Simulation summary

crystal & space group & system & functional & result & experimental value \\
\hline
SnSrLi$_2$S$_4$(0 0 1) surface & I$\bar{4}$2m & - & HSE06, with the vacuum from r2SCAN+rVV10 & ionisation energy by HSE06 6.11 eV; electron affinity by HSE06 2.46 eV & - \\
A-type scandium(III) oxide(01$\bar{1}$1) surface & - & - & HSE06, with the vacuum from r2SCAN & ionisation energy by HSE06 6.76 eV; electron affinity by HSE06 1.60 eV & - \\
CaPbHg3Cl12 & C2 & (001) surface & HSE06, with the vacuum from r2SCAN+rVV10 & ionisation energy by HSE06 8.42 eV; electron affinity by HSE06 at the most stable face 5.91 eV & - \\
TlAs$_4$O$_6$Br(0001) surface & P6/mmm & - & HSE06, with the vacuum from r2SCAN+rVV10 & ionisation energy by HSE06 6.87 eV; electron affinity by HSE06 at the most stable face 2.55 eV & - \\
monoclinic Cu$_2$SiS$_3$(0 1 0) surface & - & - & HSE06, with the vacuum from r2SCAN+rVV10 & ionisation energy by HSE06 5.98 eV; electron affinity by HSE06 at the most stable face 3.47 eV & - \\
Be2TeSe & I-42d & (110) surface & HSE06, with the vacuum from r2SCAN+rVV10 & ionisation energy by HSE06 5.93 eV; electron affinity by HSE06 at the most stable face 3.10 eV & - \\
MoO$_3$ (molybdic oxide) & Ama2 & (0 1 0) face & HSE06, with the vacuum from r2SCAN+rVV10 & ionisation energy by HSE06 9.49 eV; electron affinity by HSE06 6.72 eV & MoO3 (Pnma): ionisation energy 9.5 eV, electron affinity 6.4 eV \\
AlZnSbI(0001) surface & P$\bar{3}$m1 & - & HSE06, with the vacuum from r2SCAN+rVV10 & ionisation energy by HSE06 4.41 eV; electron affinity by HSE06 3.20 eV & - \\
TaOF2 & C2/m & (100) surface & HSE06, with the vacuum from r2SCAN+rVV10 & ionisation energy by HSE06 6.41 eV; electron affinity by HSE06 at the most stable face 5.01 eV & - \\
CsCl-type TlI & Pm-3m & (110) surface & HSE06, with the vacuum from r2SCAN+rVV10 & ionisation energy by HSE06 5.87 eV; electron affinity by HSE06 at the most stable face 3.66 eV & TlI (Cmcm): ionisation energy 5.6 eV (photoelectric emission), electron affinity 3 eV (p-type) \\
YSbO3 & R-3 & (0001) surface & HSE06, with the vacuum from r2SCAN+rVV10 & ionisation energy by HSE06 6.07 eV; electron affinity by HSE06 at the most stable face 1.71 eV & - \\
NiSrF$_6$(11$\bar{2}$0) surface & R$\bar{3}$m & against: water & HSE06, with the vacuum from r2SCAN & ionisation energy by HSE06 10.95 eV; electron affinity by HSE06 7.01 eV & - \\
TlPbPO4 & Pnma & (001) surface, against: CdTe & HSE06, with the vacuum from r2SCAN+rVV10 & ionisation energy by HSE06 6.23 eV; electron affinity by HSE06 1.61 eV & - \\
AlGaP$_2$(1 0 0) surface & P$\bar{4}$m2 & - & HSE06, with the vacuum from r2SCAN+rVV10 & ionisation energy by HSE06 5.98 eV; electron affinity by HSE06 3.68 eV & - \\
CdBiLiCl$_6$(0001) surface & P312 & against: GaAs & HSE06, with the vacuum from r2SCAN+rVV10 & ionisation energy by HSE06 8.51 eV; electron affinity by HSE06 4.63 eV & - \\
Al$_2$TlAsS$_2$(1 0 0) surface & P$\bar{4}$m2 & - & HSE06, with the vacuum from r2SCAN+rVV10 & ionisation energy by HSE06 5.50 eV; electron affinity by HSE06 3.66 eV & - \\
HgCl$_2$ (mercury dichloride) & P$\bar{3}$m1 & (0001) face & HSE06, with the vacuum from r2SCAN+rVV10 & ionisation energy by HSE06 8.48 eV; electron affinity by HSE06 at the most stable face 5.16 eV & - \\
ScGeO2N & C2/m & (001) surface & HSE06, with the vacuum from r2SCAN & ionisation energy by HSE06 7.33 eV; electron affinity by HSE06 2.66 eV & - \\
Bi$_2$YO$_4$I(1 0 0) surface & P4/mmm & against: water & HSE06, with the vacuum from r2SCAN+rVV10 & ionisation energy by HSE06 5.52 eV; electron affinity by HSE06 3.15 eV & - \\
BiAlTeO6 & P312 & (0001) surface & HSE06, with the vacuum from r2SCAN+rVV10 & ionisation energy by HSE06 5.69 eV; electron affinity by HSE06 1.79 eV & - \\
InZnIO$_6$(1 1 0) surface & P4$_2$nm & - & HSE06, with the vacuum from r2SCAN+rVV10 & ionisation energy by HSE06 9.44 eV; electron affinity by HSE06 at the most stable face 6.75 eV & - \\
AlCdCl$_4$(0 0 1) surface & P$\bar{1}$ & - & HSE06, with the vacuum from r2SCAN+rVV10 & ionisation energy by HSE06 6.82 eV; electron affinity by HSE06 at the most stable face 2.99 eV & - \\
AgLiF$_6$(01$\bar{1}$2) surface & R$\bar{3}$ & - & HSE06, with the vacuum from r2SCAN+rVV10 & ionisation energy by HSE06 11.72 eV; electron affinity by HSE06 8.36 eV & - \\
CuI (cuprous iodide) & P$\bar{3}$m1 & (0001) face & HSE06, with the vacuum from r2SCAN+rVV10 & ionisation energy by HSE06 5.42 eV; electron affinity by HSE06 at the most stable face 2.46 eV & CuI (F-43m): ionisation energy 5.2 eV, electron affinity 3 eV \\
TiSrTeO$_6$(11$\bar{2}$2) surface & P312 & against: Si & HSE06, with the vacuum from r2SCAN+rVV10 & ionisation energy by HSE06 8.02 eV; electron affinity by HSE06 3.70 eV & - \\
BeTe (beryllium telluride) & F$\bar{4}$3m & (1 1 0) face & HSE06, with the vacuum from r2SCAN+rVV10 & ionisation energy by HSE06 5.66 eV; electron affinity by HSE06 2.99 eV & - \\
Li4TiS4 & I-42m & (001) surface & HSE06, with the vacuum from r2SCAN+rVV10 & ionisation energy by HSE06 7.91 eV; electron affinity by HSE06 at the most stable face 4.46 eV & - \\
AlGaPS(0001) surface & P$\bar{3}$m1 & - & HSE06, with the vacuum from r2SCAN+rVV10 & ionisation energy by HSE06 5.09 eV; electron affinity by HSE06 3.31 eV & - \\
HfPbF$_8$(1 0 1) surface & I$\bar{4}$m2 & - & HSE06, with the vacuum from r2SCAN+rVV10 & ionisation energy by HSE06 11.93 eV; electron affinity by HSE06 7.47 eV & - \\
AlCuSeS(1 0 1) surface & I2$_1$2$_1$2$_1$ & - & HSE06, with the vacuum from r2SCAN+rVV10 & ionisation energy by HSE06 6.17 eV; electron affinity by HSE06 3.52 eV & - \\
Al$_2$Cu$_2$SeS$_3$(1 0 0) surface & Pm & - & HSE06, with the vacuum from r2SCAN+rVV10 & ionisation energy by HSE06 5.45 eV; electron affinity by HSE06 at the most stable face 3.05 eV & - \\
Na$_2$PbF$_6$ (sodium hexafluoroplumbate(IV)) & Immm & (1 1 0) face & HSE06, with the vacuum from r2SCAN+rVV10 & ionisation energy by HSE06 10.61 eV; electron affinity by HSE06 6.29 eV & - \\